Computed values

r2SCAN+rVV10 gives the (11-20) surface of alpha-Hg (R-3m) a surface energy of 0.55 J m-2.
r2SCAN predicts that Hf₂Zr₂Al₃ (P6/mmm) has a formation enthalpy of -0.49 eV/atom.
a hydrogen-like model (on r2SCAN+rVV10's band mass) gives the Y_Ba defect in Ba₄Bi₂O (I4mm) (remark: a hydrogen-like estimate) a donor ionisation energy EC − ED calculated with HSE06 of 0.01 eV and a deepest defect level from the nearest band edge (HSE06) of 0.01 eV.
r2SCAN gives the (112) VFe₂B₄ surface (Immm) (remark: on (112), O next to V, H to B, Fe and V) an Ea(H₂O* dissociation, r2SCAN) of 1.00 eV, a r2SCAN H₂O(g) dissociative chemisorption barrier of 0.30 eV and a H₂O dissociation TS energy (r2SCAN) of 0.305 eV.
r2SCAN gives an isolated Bi solute atom in W₁₅Mo₁₆Bi (F-43m) a dissolution energy of the dopant of 3.16 eV, an enthalpy of solution of the dopant at saturation of 3.16 eV, a ΔV per solute atom of 6.5 Å3 and a solute-vacancy binding energy of 1.38 eV.
band alignment (HSE06, as a correction to r2SCAN+rVV10) predicts that the (110) B3 BeTe surface has a CBM energy above the H⁺/H₂ level at pH 7 (HSE06) of 1.04 eV, a depth of the valence band edge below the water oxidation level at pH 7 with the HSE06 hybrid functional of 0.39 eV and a lower of the HER and OER driving forces at pH 7 for the most stable facet (HSE06) of 0.39 eV.
r2SCAN+rVV10 gives ScZr₂Te₄ (C2/m) a theoretical density of 6.37 g/cm3, a ΔE vs. competing phases of 6 meV per atom, a cohesive energy of 4.94 eV/atom and a Fermi-level density of states of 0.46 per eV per atom.
the study of doping limits (r2SCAN, against HSE06's band edges) gives BaGa₂SiS₆ (P1) an upper limit of the Fermi level under n-type doping, measured down from the CBM of 1.12 eV, a p-type pinning level E_pin − E_VBM of 1.18 eV and a larger of the n-type and p-type doping limits of 1.18 eV.